{"formula": "Cd3BeS2Se2", "sg": "P3m1, no. 156", "case": "(11-20) in-plane biaxial strain of +1%", "xc": "DFT (PBEsol)", "lattice strain Δd/d_0 of the (11-20) planes [%]": -1.115}
{"formula": "ZnCdSe2", "sg": "P3m1, no. 156", "xc": "DFT (PBEsol)", "bulk modulus B [GPa]": 57}
{"formula": "In6P5As", "sg": "C222, no. 21", "case": "(001) in-plane biaxial strain of +1.2%", "xc": "HSE06@PBE", "calculated E_g (direct) [eV]": 0.904}
{"formula": "In4YSc3N8", "sg": "P3m1", "case": "-1% biaxial strain in the (11-20) plane", "xc": "DFT (r2SCAN)", "calculated band-gap energy [eV]": 1.3}